Computed values

| Crystal | Space group | System | Functional | Remark | Electron effective mass [m_e] | observed |
|---|---|---|---|---|---|---|
| strontium titanate | P4mm | cell parameters taken from BaTiO3 | GLLB-SC | doubtful | 0.86 | SrTiO3 (Pm-3m): electron mass 1.3 m_e (density-of-states, degenerate n-type, Schottky barrier tunnelling) |
| hexagonal tungsten trioxide | P6/mmm | +3.38% [1-100]/[0001] shear strain | AM05 | - | 0.23 | unstrained WO3 (P21/c): electron mass 0.9 m_e (298 K, approximate value) |
| Rb3MnCl5 | I4/mcm | - | DFT (PBEsol) | doubtful | 6.92 | - |
| PbBi2Te2Se2 | P2/m | under uniaxial strain of -3% in the [100] direction | r²SCAN+rVV10 | - | 0.25 | - |
| Rb2PdH6 | Fm-3m | ε_biax = +0.5% in the (001) plane | HSE06 hybrid DFT | doubtful | 0.68 | - |
| BeCd3S4 | I-42m | under uniaxial strain of +2% in the [110] direction | r2SCAN meta-GGA | - | 0.20 | - |
| Ag2HgSiSTe3 | Cm | - | TASK | doubtful | 0.23 | - |
| gallium arsenate | P21/c | cell parameters taken from ScAsO4 | rSCAN | - | 0.18 | - |